## oxygen vacancy after H addition in the near-interface region of Al₂O₃ (amorphous) on In₂O₃(001) (bixbyite), depth into In₂O₃ (bixbyite) from interface 1: 0.0 Å
DFT-r2SCAN results
remark: one site in one model; the passivant doesn't stay bonded at the defect; this method missed its lab check
r(O-H) at charge +3: 0.989 angstrom
ν̃_harm(O-H), charge state +3: 3294 cm-1
anharmonic O-H stretch vibration wavenumber, q = +3: 3010 cm-1
harmonic ν(O-D) at q = +3: 2398 cm-1
anharmonic O-D stretching frequency, charge state +3: 2248 cm-1

## alpha-quartz silica, Hᵢ–Ga_Si, charge -1, spin 1/2, about C1 symmetry, nucleus: Si with 4 O at 1.57 to 1.63 Å, 3.23 Å from the atom with the most spin
r²SCAN on HSE06 geometries results
remark: this charge is never the stable one; the isotropic part lacks core polarization
isotropic hyperfine constant a(²⁹Si): -15.7 MHz
anisotropic ²⁹Si hyperfine constant b (A∥ = a + 2b): -1.39 MHz